Calculations on ZrTi2AlIn2 [I4/mmm] with PET-OMat-S (machine-learned potential) yield a Hill-averaged shear modulus GH of 50.07 GPa, a Young's modulus E in the Hill approximation of 127.4 GPa, an elastic stiffness constant C11 of 136.5 GPa, an elastic stiffness constant C12 of 81.74 GPa, an elastic stiffness constant C13 of 65.78 GPa and an elastic stiffness constant C33 of 138.9 GPa. Calculations on Ag2 Cu1 Mg3 [P4/mmm] with PET-MAD-S 1.6 (machine-learned potential) yield a Hill-averaged shear modulus GH of 30.87 GPa, a Young's modulus E in the Hill approximation of 80.78 GPa, an elastic stiffness constant C11 of 88.11 GPa, an elastic stiffness constant C12 of 61.04 GPa, an elastic stiffness constant C13 of 62.63 GPa and an elastic stiffness constant C33 of 83.83 GPa. Calculations on La1 Pd4 Zn2 [I4/mmm] with PET-OMat-S (machine-learned potential) yield a Hill-averaged shear modulus GH of 27.62 GPa, a Young's modulus E in the Hill approximation of 76.39 GPa, an elastic stiffness constant C11 of 152.2 GPa, an elastic stiffness constant C12 of 108.2 GPa, an elastic stiffness constant C13 of 75.44 GPa and an elastic stiffness constant C33 of 160.6 GPa. Calculations on Ga3Al2P3N2 [R3m] with GGA-PBEsol yield a Hill-averaged shear modulus GH of 53.31 GPa, a Young's modulus E in the Hill approximation of 136.9 GPa, an elastic stiffness constant C11 of 176.1 GPa, an elastic stiffness constant C12 of 68.34 GPa, an elastic stiffness constant C13 of 57.17 GPa and an elastic stiffness constant C33 of 240.3 GPa. Calculations on Cl1 F3 Pd1 Rb2 [Amm2] with SevenNet-l3i5 (machine-learned potential) yield a Hill-averaged shear modulus GH of 7.79 GPa, a Young's modulus E in the Hill approximation of 19.57 GPa, a Poisson's ratio (Voigt–Reuss–Hill average) of 0.256, a vL (polycrystal) of 2.580 km s⁻¹, a transverse acoustic velocity vT in polycrystalline form of 1.478 km s⁻¹ and a Debye temperature (elastic) of 168.1 K. Calculations on RbLiSO4 (lithium rubidium sulphate) [F-43m] with GGA-PBEsol yield a Hill-averaged shear modulus GH of 14.34 GPa, a Young's modulus E in the Hill approximation of 38.58 GPa, an elastic stiffness constant C11 of 49.93 GPa, an elastic stiffness constant C12 of 37.39 GPa and an elastic stiffness constant C44 of 24.70 GPa. With PET-OMAD-S (machine-learned potential), we obtain for Al1 As5 Ga2 Tl2 [I-4m2] a Hill-averaged shear modulus GH of 25.72 GPa, a Young's modulus E in the Hill approximation of 66.95 GPa, an elastic stiffness constant C11 of 96.55 GPa, an elastic stiffness constant C12 of 27.82 GPa, an elastic stiffness constant C13 of 44.64 GPa and an elastic stiffness constant C33 of 78.74 GPa. With GGA-PBEsol, we obtain for Pb5 S1 Se2 Te2 [R-3m] a Hill-averaged shear modulus GH of 29.10 GPa, a Young's modulus E in the Hill approximation of 73.33 GPa, an elastic stiffness constant C11 of 88.24 GPa, an elastic stiffness constant C12 of 25.74 GPa and an elastic stiffness constant C13 of 39.71 GPa. Calculations on Au1 Sb1 Sn1 [P2_13] with GGA-PBEsol yield a Hill-averaged shear modulus GH of 23.69 GPa, a Young's modulus E in the Hill approximation of 64.88 GPa, an elastic stiffness constant C11 of 138.0 GPa, an elastic stiffness constant C12 of 55.02 GPa, an elastic stiffness constant C44 of 15.98 GPa and a Poisson's ratio (Voigt–Reuss–Hill average) of 0.369. With PET-OMat-S (machine-learned potential), we obtain for As1 Cu1 Pd1 [F-43m] a Hill-averaged shear modulus GH of 17.42 GPa, a Young's modulus E in the Hill approximation of 49.50 GPa, an elastic stiffness constant C11 of 118.0 GPa, an elastic stiffness constant C12 of 97.28 GPa, an elastic stiffness constant C44 of 24.69 GPa and a Poisson's ratio (Voigt–Reuss–Hill average) of 0.421. Calculations on Al4NP2Sb [P3m1] with PET-OMat-S (machine-learned potential) yield a Hill-averaged shear modulus GH of 24.43 GPa, a Young's modulus E in the Hill approximation of 66.36 GPa, an elastic stiffness constant C11 of 97.47 GPa, an elastic stiffness constant C12 of 69.50 GPa, an elastic stiffness constant C13 of 53.27 GPa and an elastic stiffness constant C33 of 165.1 GPa. Calculations on SnGe2Pb2 [Cm] with PET-MAD-S 1.6 (machine-learned potential) yield a Hill-averaged shear modulus GH of 18.74 GPa, a Young's modulus E in the Hill approximation of 49.23 GPa, a Poisson's ratio (Voigt–Reuss–Hill average) of 0.314, a vL (polycrystal) of 3.144 km s⁻¹, a transverse acoustic velocity vT in polycrystalline form of 1.638 km s⁻¹ and a Debye temperature (elastic) of 171.4 K. With HSE06, we obtain for Os1 Rh2 Ta1 [P4/mmm] (remark: doubtful: differences from other cells or methods may come from unequal k-meshes, smearings or other settings) a Hill-averaged shear modulus GH of 188.5 GPa, a Young's modulus E in the Hill approximation of 473.1 GPa, an elastic stiffness constant C11 of 484.0 GPa, an elastic stiffness constant C12 of 281.8 GPa, an elastic stiffness constant C13 of 208.1 GPa and an elastic stiffness constant C33 of 530.5 GPa. With SevenNet-l3i5 (machine-learned potential), we obtain for As1 O4 P1 [Cmcm] a Hill-averaged shear modulus GH of 16.72 GPa, a Young's modulus E in the Hill approximation of 40.34 GPa, a Poisson's ratio (Voigt–Reuss–Hill average) of 0.206, a vL (polycrystal) of 3.685 km s⁻¹, a transverse acoustic velocity vT in polycrystalline form of 2.242 km s⁻¹ and a Debye temperature (elastic) of 305.0 K. With Stillinger-Weber (force field), we obtain for S4 Te1 Zn5 [R3m] a Hill-averaged shear modulus GH of 34.87 GPa, a Young's modulus E in the Hill approximation of 94.29 GPa, an elastic stiffness constant C11 of 184.4 GPa, an elastic stiffness constant C12 of 95.13 GPa, an elastic stiffness constant C13 of 72.27 GPa and an elastic stiffness constant C33 of 130.9 GPa. Calculations on Ba4 Bi1 O10 P3 [P1] with SevenNet-0+D3(BJ) (machine-learned potential) yield a Hill-averaged shear modulus GH of 14.27 GPa, a Young's modulus E in the Hill approximation of 38.71 GPa, a Poisson's ratio (Voigt–Reuss–Hill average) of 0.356, a vL (polycrystal) of 3.488 km s⁻¹, a transverse acoustic velocity vT in polycrystalline form of 1.648 km s⁻¹ and a Debye temperature (elastic) of 211.6 K. With PET-OMAD-S (machine-learned potential), we obtain for Au1 Ba2 N1 [R3m] a Hill-averaged shear modulus GH of 17.01 GPa, a Young's modulus E in the Hill approximation of 44.76 GPa, an elastic stiffness constant C11 of 55.07 GPa, an elastic stiffness constant C12 of 31.82 GPa, an elastic stiffness constant C13 of 28.51 GPa and an elastic stiffness constant C33 of 79.56 GPa. With PET-OMAD-S (machine-learned potential), we obtain for InAsO4 (indium orthoarsenate) [Cmcm] a Hill-averaged shear modulus GH of 40.70 GPa, a Young's modulus E in the Hill approximation of 104.0 GPa, a maximum phonon frequency at Γ (simulation cell) of 872.1 cm^-1, a Poisson's ratio (Voigt–Reuss–Hill average) of 0.277, a vL (polycrystal) of 5.008 km s⁻¹ and a transverse acoustic velocity vT in polycrystalline form of 2.781 km s⁻¹. With SevenNet-l3i5 (machine-learned potential), we obtain for Ag2 Al1 Cd1 Ga1 S8 Zn3 [P1] a Hill-averaged shear modulus GH of 21.30 GPa, a Young's modulus E in the Hill approximation of 57.40 GPa, a maximum phonon frequency at Γ (simulation cell) of 410.9 cm^-1, a Poisson's ratio (Voigt–Reuss–Hill average) of 0.347, a vL (polycrystal) of 4.670 km s⁻¹ and a transverse acoustic velocity vT in polycrystalline form of 2.258 km s⁻¹. Calculations on As2 Ba2 Sr1 [P-3m1] with GGA-PBEsol yield a Hill-averaged shear modulus GH of 13.25 GPa, a Young's modulus E in the Hill approximation of 35.16 GPa, an elastic stiffness constant C11 of 54.30 GPa, an elastic stiffness constant C12 of 31.17 GPa and an elastic stiffness constant C13 of 22.65 GPa. With GGA-PBEsol, we obtain for As2 Ba1 Be1 Sr1 [Cmc2_1] a Hill-averaged shear modulus GH of 24.84 GPa, a Young's modulus E in the Hill approximation of 62.08 GPa, a Poisson's ratio (Voigt–Reuss–Hill average) of 0.249, a vL (polycrystal) of 4.027 km s⁻¹, a transverse acoustic velocity vT in polycrystalline form of 2.326 km s⁻¹ and a Debye temperature (elastic) of 253.9 K. With MACE-MPA-0 (machine-learned potential), we obtain for Bi1 Cd3 Cl1 I2 [Pm] (remark: doubtful: it relaxed to a cell whose proportions differ from the given one's by over 8%) a Hill-averaged shear modulus GH of 4.27 GPa, a Young's modulus E in the Hill approximation of 11.55 GPa, a Poisson's ratio (Voigt–Reuss–Hill average) of 0.353, a vL (polycrystal) of 1.989 km s⁻¹, a transverse acoustic velocity vT in polycrystalline form of 0.949 km s⁻¹ and a Debye temperature (elastic) of 91.56 K. Calculations on Pb3 Si5 [Cm] with LDA yield a Hill-averaged shear modulus GH of 39.47 GPa, a Young's modulus E in the Hill approximation of 97.94 GPa, a maximum phonon frequency at Γ (simulation cell) of 483.0 cm^-1, a Poisson's ratio (Voigt–Reuss–Hill average) of 0.241, a vL (polycrystal) of 4.290 km s⁻¹ and a transverse acoustic velocity vT in polycrystalline form of 2.507 km s⁻¹. Calculations on Cu2 Hf1 Mg1 Te4 [I-42m] with PET-OMat-S (machine-learned potential) yield a Hill-averaged shear modulus GH of 12.27 GPa, a Young's modulus E in the Hill approximation of 33.74 GPa, an elastic stiffness constant C11 of 54.63 GPa, an elastic stiffness constant C12 of 39.96 GPa, an elastic stiffness constant C13 of 39.20 GPa and an elastic stiffness constant C33 of 59.36 GPa.